Computed values

KNaIn2I2Br2 in #10 / DFT-PBEsol / mean electronic relative permittivity: 4.381 / long-wavelength refractive index (mean over directions): 2.093
Ba2LaTaSe6 in #148 / DFT-HSE06 / calculated smallest direct gap: 1.464 eV